Computed values

formula & symmetry & case & experiment & theory & remark & result \\
\hline
CaIn2Pb2 & Cmmm & - & - & r2SCAN+rVV10 & - & energy released on N2 uptake 0.97 eV per molecule \\
KPbTaTcO6 & F-43m & - & - & DFT (r2SCAN) & - & ΔHf -2.21 eV per atom \\
Co3Li3Te2O12 & P-1, no. 2 & - & - & r2SCAN+U & - & ΔHf -1.47 eV per atom \\
Mn3Ni2O8 & P-1, no. 2 & - & - & DFT-PBE & - & average volume per atom 9.7 Å³ per atom \\
Au2Mg2Ba & I4/mmm, no. 139 & - & - & DFT-PBE & - & ΔHf -0.63 eV per atom \\
IrPTe & P213, no. 198 & - & - & DFT-PBE & - & average volume per atom 18.8 Å³ per atom \\
alpha-MnSe & Fm-3m, no. 225 & - & band gap = 2.5 eV (NaCl type) & hybrid DFT (HSE06) & - & calculated E_gap 2.31 eV \\
MgYSi & Pnma, no. 62 & - & - & DFT-PBE & - & calculated E_gap 0.00 eV \\
NbCs2OF5 & I4mm, no. 107 & - & - & r2SCAN+rVV10 & - & crystal density 4.21 g/cm³; decomposition energy (negative if stable) 17 meV atom⁻¹; E_coh per atom 5.02 eV per atom \\
Fe2SeS3 & Pmn21 & - & - & r2SCAN+rVV10 & - & ΔHf -0.49 eV per atom \\
RbLiLu2O4 & R-3m & - & - & r2SCANh & - & magnetization M 0.00 μB/atom \\
Zr2FeCo3 & R-3m & - & - & DFT (r2SCAN) & - & largest atom-resolved magnetic moment 2.63 μ_B; μ_0M_s 0.71 T; absolute spin polarisation at the Fermi level 7 %; E(lowest non-FM order) − E(FM) 21 meV per magnetic atom \\
Mo2CaO4 & I41/amd, no. 141 & - & - & r2SCAN+U & - & ΔHf -2.36 eV per atom \\
bixbyite Al2O3 & Ia-3, no. 206 & - & Al2O3 (alumina): density = 3.9 g/cm³; Al2O3 (sapphire, R-3c): band gap = 9.0 eV (300 K) & hybrid DFT (HSE06) & - & calculated minimum direct energy gap 7.40 eV; crystal density 3.88 g/cm³; decomposition energy (negative if stable) 37 meV atom⁻¹ \\
InTeI & P3m1, no. 156 & - & - & hybrid DFT (HSE06) & - & calculated minimum direct energy gap 1.80 eV \\
SrGeIrO6 & P312, no. 149 & - & - & hybrid DFT (HSE06) & - & calculated minimum direct energy gap 1.85 eV; crystal density 6.18 g/cm³ \\
AlZn2LiTe4 & I-4, no. 82 & - & - & HSEsol & - & calculated E_gap 2.43 eV \\
BiBaCs & P4/nmm, no. 129 & - & - & DFT (r2SCAN) & - & average volume per atom 55.7 Å³ per atom \\
GdNa3Br6 & R-3, no. 148 & - & - & DFT (r2SCAN) & the magnetic order is undecided & largest atom-resolved magnetic moment 6.97 μ_B; μ_0M_s 0.26 T; E(lowest non-FM order) − E(FM) 0.0 meV per magnetic atom \\
TaCr2O6 & P42/mnm, no. 136 & - & - & DFT-PBE & - & magnetization M 0.56 μB/atom \\
SrLa4Sb4Se & I4/mmm & - & - & DFT (r2SCAN) & - & average volume per atom 34.6 Å³ per atom \\
Mn2AsP & Pmmn & - & - & DFT (r2SCAN) & - & crystal density 5.64 g/cm³; decomposition energy (negative if stable) 10 meV atom⁻¹; E_coh per atom 3.67 eV per atom; density of states at the Fermi level 0.45 per eV per atom \\
Eu2HOBr & Cmme, no. 67 & - & - & DFT (r2SCAN) & - & crystal density 6.35 g/cm³; decomposition energy (negative if stable) 38 meV atom⁻¹; E_coh per atom 4.29 eV per atom; density of states at the Fermi level 0.11 per eV per atom \\
Mn3Te4O12 & P-1, no. 2 & - & - & r2SCAN+U & - & average volume per atom 13.5 Å³ per atom \\
LaBiO2Cl2 & Pmma & - & - & PBEsol, at the ground state's structure & - & estimated depth of the Ce³⁺ 5d level below the conduction band edge 0.11 eV \\
ScNaSe2 & P21/m, no. 11 & - & - & DFT (r2SCAN) & - & crystal density 4.09 g/cm³; decomposition energy (negative if stable) 22 meV atom⁻¹; E_coh per atom 4.36 eV per atom \\
RhCa & Pm-3m, no. 221 & - & - & DFT (r2SCAN) & - & magnetization M 0.00 μB/atom \\
Be2(SO4)F2 & C2 & - & - & DFT (r2SCAN) & without LO-TO splitting & highest-frequency Γ mode without LO–TO splitting 1199 cm-1 \\
Bi3SrO4Cl3 & I4mm, no. 107 & - & - & HSE06+D3 & - & average volume per atom 18.2 Å³ per atom \\
BiTlSe2 & R-3m, no. 166 & gap: HSE06, wavelength: 589, thickness: 500 & - & r2SCAN+rVV10 with independent particles and HSE06's gap & - & ε∞ (IPA) 16.68 \\
AlCsAsBr7 & P3m1, no. 156 & - & - & r2SCAN+rVV10 & - & calculated E_gap 2.58 eV \\
TaBi & P-3m1 & - & - & DFT-PBE & - & ΔHf 0.16 eV per atom \\